TaIr<sub>2</sub>Cu (P4/mmm, tetragonal), constrained to the TaCo<sub>2</sub>Cu lattice by DFT-PBEsol -> mean density of states in a window of roughly ±0.2 eV centred on E<sub>F</sub> 0.138 states/eV per atom, Drude plasma energy ħω_p averaged over directions 4.117 eV, intraband plasma frequency ω<sub>p</sub> (E ∥ ab) 4.269 eV, ω<sub>p</sub> ∥ c 3.796 eV, direction-averaged ρλ 22.88 10⁻¹⁶ Ω m², (ρλ)_ab 21.54 10⁻¹⁶ Ω m²
WV<sub>2</sub>C<sub>2</sub> (R-3m, rhombohedral) by SG4 -> mean density of states in a window of roughly ±0.2 eV centred on E<sub>F</sub> 0.723 states/eV per atom
Sc2ZnAl3 (R-3m) by rSCAN -> mean density of states in a window of roughly ±0.2 eV centred on E<sub>F</sub> 0.674 states/eV per atom
TiNb (Fd-3m, cubic) by DFT-PBEsol -> mean density of states in a window of roughly ±0.2 eV centred on E<sub>F</sub> 1.942 states/eV per atom, average v<sub>F</sub> 3.364 10⁵ m/s, Drude plasma energy ħω_p averaged over directions 6.563 eV, direction-averaged ρλ 4.713 10⁻¹⁶ Ω m²
Mn<sub>4</sub>ZnAl (Cmmm, orthorhombic) by vdW-DF3-opt2 -> mean density of states in a window of roughly ±0.2 eV centred on E<sub>F</sub> 0.846 states/eV per atom
Ru2Ni (P-62m) by DFT (LDA) -> mean density of states in a window of roughly ±0.2 eV centred on E<sub>F</sub> 1.104 states/eV per atom
Pd4Cu3 (R3) by DFT-r2SCAN -> mean density of states in a window of roughly ±0.2 eV centred on E<sub>F</sub> 0.728 states/eV per atom
SrCaLa<sub>4</sub>In<sub>2</sub>N<sub>2</sub> (I4/mmm, tetragonal), +2.4% axial strain in the [110] direction by DFT-PBEsol (remark: doubtful: the average over energy may be far from the value at the Fermi level itself, and can even change the other way) -> mean density of states in a window of roughly ±0.2 eV centred on E<sub>F</sub> 0.544 states/eV per atom
Y<sub>2</sub>CuSn (P4/mmm, tetragonal) by LDA (VWN) -> mean density of states in a window of roughly ±0.2 eV centred on E<sub>F</sub> 0.924 states/eV per atom, average v<sub>F</sub> 2.890 10⁵ m/s
TaNiCu4 (F-43m), on the lattice of TaPtCu4 by HISS -> mean density of states in a window of roughly ±0.2 eV centred on E<sub>F</sub> 0.412 states/eV per atom
MgZn3S2Se2 (R-3m) by DFT-PBEsol -> mean density of states in a window of roughly ±0.2 eV centred on E<sub>F</sub> 0.129 states/eV per atom
Pt<sub>2</sub>CuGa<sub>2</sub> (P-3m1, trigonal) by DFT-HSE06 -> mean density of states in a window of roughly ±0.2 eV centred on E<sub>F</sub> 0.330 states/eV per atom
Mg<sub>5</sub>Ag (R32, rhombohedral) by MS0 -> mean density of states in a window of roughly ±0.2 eV centred on E<sub>F</sub> 0.288 states/eV per atom
Ca<sub>2</sub>Au (Cmce, orthorhombic), -1% axial strain in the [100] direction by BLYP -> mean density of states in a window of roughly ±0.2 eV centred on E<sub>F</sub> 0.833 states/eV per atom
Au<sub>3</sub>Si (Pm-3m, cubic) by vdW-DF-C09 -> mean density of states in a window of roughly ±0.2 eV centred on E<sub>F</sub> 0.352 states/eV per atom, average v<sub>F</sub> 8.416 10⁵ m/s
In<sub>4</sub>BSb<sub>5</sub> (Imm2, orthorhombic), (001) plane strained biaxially by +1% by DFT (LDA) -> mean density of states in a window of roughly ±0.2 eV centred on E<sub>F</sub> 0.058 states/eV per atom
AgNi<sub>2</sub>VS<sub>4</sub> (P-42m, tetragonal), +2.4% strain along the [110] axis, no transverse cell relaxation by optB86b-vdW -> mean density of states in a window of roughly ±0.2 eV centred on E<sub>F</sub> 0.779 states/eV per atom, spin polarization near E<sub>F</sub> -50.72 %, maximum local spin moment 0.543 Bohr magnetons
SrIrSi (P4/nmm, tetragonal) by DFT-r2SCAN -> mean density of states in a window of roughly ±0.2 eV centred on E<sub>F</sub> 0.468 states/eV per atom, Drude plasma energy ħω_p averaged over directions 3.541 eV, intraband plasma frequency ω<sub>p</sub> (E ∥ ab) 3.235 eV, ω<sub>p</sub> ∥ c 4.084 eV, direction-averaged ρλ 20.69 10⁻¹⁶ Ω m², (ρλ)_ab 24.03 10⁻¹⁶ Ω m²
Zn<sub>5</sub>Ag (P4/mmm, tetragonal) by DFT-HSE06 -> mean density of states in a window of roughly ±0.2 eV centred on E<sub>F</sub> 0.229 states/eV per atom
Co2NiGe2 (R3m), -0.8% uniaxial strain along [11-20] by DFT-HSE06 -> mean density of states in a window of roughly ±0.2 eV centred on E<sub>F</sub> 0.337 states/eV per atom, energy difference ΔE with respect to the unstrained lattice 0.444 meV/atom, σ (uniaxial, tension positive) -1.455 GPa
hcp Ba (P63/mmc), started as Cmcm by HSEsol -> mean density of states in a window of roughly ±0.2 eV centred on E<sub>F</sub> 1.150 states/eV per atom
ZnSc<sub>2</sub>In (Cmcm, orthorhombic) by WC (remark: doubtful: the cells may differ in a second way, such as a distortion that only some of them made, so their differences needn't come from the stated change) -> mean density of states in a window of roughly ±0.2 eV centred on E<sub>F</sub> 0.816 states/eV per atom
NbMo<sub>2</sub>VSi<sub>4</sub> (Pmm2, orthorhombic) by DFT-r2SCAN -> mean density of states in a window of roughly ±0.2 eV centred on E<sub>F</sub> 0.524 states/eV per atom
MoP<sub>2</sub> (Cmc2<sub>1</sub>, orthorhombic), sheared by +2.25% between the [001] and [010] axes by DFT (LDA) -> mean density of states in a window of roughly ±0.2 eV centred on E<sub>F</sub> 0.176 states/eV per atom, energy difference ΔE with respect to the unstrained lattice 3.678 meV/atom, shearing stress 3.663 GPa